Cs2TlGaF6 (Fm-3m): theory against experiment

Lattice constant a: calculated: GGA-PBE 9.349 Å | measured: 9.182 Å (cubic elpasolite)